Calculated properties

| crystal | system | theory | moment on the Co solute atom [μ_B] |
|---|---|---|---|
| Co at the fcc Cu Σ13(510)[001] STGB | substituting for Cu, 1.02 solute atoms per nm² | DFT (LDA) | 1.55 |